Computed values

compound; system; functional; remark; net GPC (Ir, 100 °C) [atoms/nm²]; net GPC (Ir, 200 °C) [atoms/nm²]
AB-type thermal ALD process for Ir on Ir(100) (A = Ir(cod)Cp, B = H2O); doses: 10 Pa for 2 s then 100 Pa for 10 s, with 5 s purges, cod: 1,5-cyclooctadiene; a mean-field microkinetic model on r²SCAN+rVV10//rev-vdW-DF2 (worse than guessing on published processes); "this model missed its lab check; the model has no sink for the precursor's carbon, so any that stays limits growth; no growth of Ir, with solid C favoured; that may be false, as this functional puts deposition too far uphill"; 0.00; 0.00